Simulation summary

* Ta3Mo(100) slab [I4/mmm], d_slab = 11.5 Å: DFT (PBEsol) γ_surf 2.73 J/m2
* Zr4Ru [I4/m], (100) surface, 11.7 Å film: HSEsol (remark: doubtful: it includes the strain energy of another functional's geometry) γ_surf 2.16 J/m2
* Y2Sc5N7(100) slab [C2/m], d_slab = 10.2 Å: r2SCAN+SOC (remark: doubtful: it includes the strain energy of another functional's geometry) γ_surf 1.45 J/m2
* YCo2Ge2(100) slab [P4/nmm], d_slab = 8.0 Å: hybrid DFT (HSE06) (remark: doubtful: it includes the strain energy of another functional's geometry) γ_surf 1.66 J/m2
* TiAl3N4(100) slab [I4/mmm], d_slab = 6.2 Å: hybrid DFT (HSE06) (remark: doubtful: it includes the strain energy of another functional's geometry) γ_surf 1.49 J/m2
* Ti2Pt(100) slab [I4/mmm], d_slab = 7.8 Å: EAM (force field) γ_surf 1.81 J/m2
* HfSn2SiO8 [Immm], (010) surface, 9.8 Å film: MACE-MPA-0+D3(BJ) (machine-learned potential) γ_surf 1.22 J/m2
* Ag8Zn2Ga(001) slab [C2/m], d_slab = 12.2 Å: HSEsol (remark: doubtful: it includes the strain energy of another functional's geometry) γ_surf 1.23 J/m2
* Pt2NiCu9(0001) slab [P-3m1], d_slab = 18.8 Å: EAM (force field) γ_surf 2.14 J/m2
* Pb4SnS4Se(010) slab [Imm2], d_slab = 5.9 Å: PET-OMat-S (machine-learned potential) γ_surf 0.07 J/m2
* Pt2NiSi4(11-20) slab [R-3m], d_slab = 9.4 Å: DFT (PBEsol) γ_surf 1.48 J/m2
* RuSbAs(001) slab [P21/c], d_slab = 11.4 Å: hybrid DFT (HSE06) (remark: doubtful: it includes the strain energy of another functional's geometry) γ_surf 2.04 J/m2